Calculated properties

the gas-phase dissociation Hf(OtBu)4 → Hf(OtBu)3 + OtBu by B2GP-PLYP-D3(BJ)//ωB97X-D3(BJ) (remark: not checked against measurements) → bond dissociation energy at 0 K 5.38 eV
hafnium monosilicide (HfSi) (Pnma), 0.2 at.% excess Hf by r2SCAN + transition-state theory with r2SCAN vibrations (remark: this method missed its lab check on diffusion in compounds; a lower path may exist) → Arrhenius activation energy at 300 °C of the net-transport (not tracer) diffusivity of Si (along b) 1.17 eV, log10 of the net-transport (not tracer) diffusivity of Si in cm²/s at 100 °C (along b) -19.4, log10 of the net-transport (not tracer) diffusivity of Si in cm²/s at 300 °C (along b) -13.8, log10 of the net-transport (not tracer) diffusivity of Si in cm²/s at 400 °C (along b) -12.3, prefactor of the net-transport (not tracer) diffusivity of Si (along b) 0.0003 cm²/s, activation volume of the net-transport (not tracer) diffusivity of Si (along b) 0.42 atomic volumes